DFT results

1. interstitial H near the interface of nitrided SiO2 on Si0.75Ge0.25(110) strained to Si, 9.5 Å from interface 1 inside Si$_{0.75}$Ge$_{0.25}$, charge-dependent bonding: 2 Si at +1, 1 Si at -1: r²SCAN (remark: one site in one model; a metastable level in HSE06; the same calculation in HSE06 missed its lab check) E$_t$ − E$_v$ (+1/0), Si$_{0.75}$Ge$_{0.25}$ 0.43 eV, E$_t$ − E$_v$ (0/-1), Si$_{0.75}$Ge$_{0.25}$ 0.17 eV